Simulation summary

LAK predicts that a two-dimensional structure of AlGa5Se6 (remark: doubtful: it includes the strain energy of another functional's geometry) has a mixing energy relative to isostructural GaSe and AlSe sheets of -4.385 meV atom⁻¹.

LAK gives a two-dimensional structure of Al5GaSe6 (remark: doubtful: it includes the strain energy of another functional's geometry) a mixing energy relative to isostructural GaSe and AlSe sheets of -4.517 meV atom⁻¹.